Computed values

| formula | symmetry | theory | result |
|---|---|---|---|
| Pd5InBi2 | I4/mmm | r2SCAN | magnitude of the Bi quadrupole coupling constant 115 MHz; highest Bi NQR frequency 19.2 MHz |
| C13H17ClN4O | P-1 | r2SCAN+rVV10 | magnitude of the Cl quadrupole coupling constant 6.76 MHz; highest Cl NQR frequency 3.66 MHz |
| C6H18AsCl2NSi2 | P-1 | r2SCAN+rVV10 | magnitude of the As quadrupole coupling constant 232 MHz; highest As NQR frequency 117 MHz |
| SrMnF6 | P-31c | r2SCAN+U | magnitude of the Mn quadrupole coupling constant 1.98 MHz; highest Mn NQR frequency 0.595 MHz; electric field gradient (EFG) V_zz at fluorine nuclei 13.6 ×10²¹ V/m²; EFG asymmetry parameter η at the F site 0.10 |
| Ba3Al2Ge2 | C2/m | r2SCAN | magnitude of the Ge quadrupole coupling constant 53.3 MHz; highest Ge NQR frequency 8.70 MHz |
| Ba3Hf2VO9 | C2/m | r2SCAN+U | magnitude of the V quadrupole coupling constant 5.29 MHz; highest V NQR frequency 1.13 MHz |
| LiSr2Pt4Ge3 | P-4m2 | r2SCAN | magnitude of the Sr quadrupole coupling constant 16.6 MHz; highest Sr NQR frequency 2.77 MHz |
| Na3Ca3OsO8 | R-3m | r2SCAN | magnitude of the Ca quadrupole coupling constant 6.00 MHz; highest Ca NQR frequency 1.20 MHz |
| SrMgNi | Immm | r2SCAN | magnitude of the Mg quadrupole coupling constant 3.82 MHz; highest Mg NQR frequency 1.02 MHz; electric field gradient (EFG) V_zz at nickel nuclei -2.31 ×10²¹ V/m²; EFG asymmetry parameter η at the Ni site 0.65; magnitude of the Ni quadrupole coupling constant 9.05 MHz; highest Ni NQR frequency 4.83 MHz |
| LaNi3Al2 | P6/mmm | r2SCAN | magnitude of the Al quadrupole coupling constant 8.16 MHz; highest Al NQR frequency 2.45 MHz |
| Na3MgHP2O8 | P-1 | r2SCAN | magnitude of the H quadrupole coupling constant 0.024 MHz; highest H NQR frequency 0.023 MHz; electric field gradient (EFG) V_zz at phosphorus nuclei 1.98 ×10²¹ V/m²; EFG asymmetry parameter η at the P site 0.23 |
| LaPd8In2 | C2/m | r2SCAN | magnitude of the In quadrupole coupling constant 103 MHz; highest In NQR frequency 16.8 MHz |
| C2H5ClCuO4 | P21/c | r2SCAN+rVV10 | magnitude of the Cl quadrupole coupling constant 22.2 MHz; highest Cl NQR frequency 11.8 MHz |
| C16H13NO2S | Cc | r2SCAN+rVV10 | magnitude of the S quadrupole coupling constant 38.9 MHz; highest S NQR frequency 21.3 MHz |
| Tl3GaTh2Te6 | C2/m | r2SCAN+rVV10 | magnitude of the Th quadrupole coupling constant 556 MHz; highest Th NQR frequency 154 MHz |
| NaCrP2S7 | C2 | r2SCAN | magnitude of the Cr quadrupole coupling constant 4.56 MHz; highest Cr NQR frequency 2.28 MHz; electric field gradient (EFG) V_zz at phosphorus nuclei 2.75 ×10²¹ V/m²; EFG asymmetry parameter η at the P site 0.36 |
| Sc2HfCo | Pnma | r2SCAN | magnitude of the Hf quadrupole coupling constant 1175 MHz; highest Hf NQR frequency 250 MHz; electric field gradient (EFG) V_zz at cobalt nuclei -7.45 ×10²¹ V/m²; EFG asymmetry parameter η at the Co site 0.98; magnitude of the Co quadrupole coupling constant 75.7 MHz; highest Co NQR frequency 14.5 MHz |
| Y(TeO3)Cl | Pnma | r2SCAN | magnitude of the Cl quadrupole coupling constant 8.55 MHz; highest Cl NQR frequency 4.28 MHz |
| K2NaUCl6 | P21/c | r2SCAN+U | magnitude of the Na quadrupole coupling constant 0.277 MHz; highest Na NQR frequency 0.146 MHz |
| La8PdAl2 | C2/m | r2SCAN | magnitude of the Al quadrupole coupling constant 4.39 MHz; highest Al NQR frequency 1.25 MHz |
| Mg2VWO6 | P21/c | r2SCAN+U | magnitude of the V quadrupole coupling constant 7.05 MHz; highest V NQR frequency 1.37 MHz; electric field gradient (EFG) V_zz at tungsten nuclei 9.33 ×10²¹ V/m²; EFG asymmetry parameter η at the W site 0.71 |
| Ba2NpNbO6 | C2/m | r2SCAN+U | magnitude of the Nb quadrupole coupling constant 7.63 MHz; highest Nb NQR frequency 1.18 MHz |
| ZnGaAsS | R3m | r2SCAN | magnitude of the Ga quadrupole coupling constant 23.6 MHz; highest Ga NQR frequency 11.8 MHz; electric field gradient (EFG) V_zz at arsenic nuclei -3.73 ×10²¹ V/m²; EFG asymmetry parameter η at the As site 0.00; magnitude of the As quadrupole coupling constant 28.0 MHz; highest As NQR frequency 14.0 MHz |
| Ca2MnAlO5 | Ima2 | r2SCAN+U | magnitude of the Mn quadrupole coupling constant 10.7 MHz; highest Mn NQR frequency 3.21 MHz; electric field gradient (EFG) V_zz at aluminum nuclei -2.47 ×10²¹ V/m²; EFG asymmetry parameter η at the Al site 0.28; magnitude of the Al quadrupole coupling constant 8.74 MHz; highest Al NQR frequency 2.58 MHz |